{"compound": "CsSb2Zn", "space_group": "P2_1/c", "method": "r2SCAN meta-GGA", "magnetization M [μB per atom]": 0.00}
{"compound": "O7SSeZr", "space_group": "P3", "method": "GGA-PBEsol", "magnetization M [μB per atom]": 0.00}